First-principles data

Compound; Case; Theory; Remark; FS segregation energy with the solute staying at the site exposed by cleavage, substitutional site in bulk Ir as zero (negative = bound) [eV]
aluminum at the Σ3 (111)[1-10] symmetric tilt grain boundary in fcc iridium; one solute atom per 0.77 nm²; r2SCAN; not checked against measurements; -0.33